DFT results

| formula | symmetry | system | method | lattice thermal conductivity in its best direction at 300 K by the Boltzmann equation in r2SCAN [W/(m K)] | mean lattice thermal conductivity with one isotope of each element at 300 K by the Boltzmann equation in r2SCAN [W/(m K)] | share of the heat-carrying phonons' scattering that is by four-phonon collisions at 300 K by the Boltzmann equation in r2SCAN [%] | free path beyond which half of the heat is carried at 300 K by the Boltzmann equation in r2SCAN [nm] | lattice thermal conductivity along a at 300 K by the Boltzmann equation in r2SCAN [W/(m K)] | lattice thermal conductivity along b at 300 K by the Boltzmann equation in r2SCAN [W/(m K)] |
|---|---|---|---|---|---|---|---|---|---|
| magnesium beryllium selenide MgBe₂Se₃ | Cmc2₁ | temperature: 300, grain: 20 | r²SCAN | 21.73 | 22.68 | 6.6 | 182.9 | 18.12 | 21.02 |